Computed values

Calculations on tetragonal Au₂NbPd in P4/mmm, No. 123 with DFT (r2SCAN) yield a width of the energy range where the principal components of Re ε differ in sign of 0.00 eV and a mean interband ε″ (800–2500 nm) of 42.
With DFT (r2SCAN), we obtain for rhombohedral CuGaSe₄Zn₂ in R3m, No. 160 an EFG tensor eigenvalue Vzz for Cu of 5.23 ×10²¹ V/m², a η of the EFG at Cu of 0.00, an absolute value of the nuclear quadrupole coupling constant of copper of 27.8 MHz, a maximum copper nuclear quadrupole resonance (NQR) frequency of 13.9 MHz, an EFG tensor eigenvalue Vzz for Ga of -1.24 ×10²¹ V/m² and a η of the EFG at Ga of 0.00.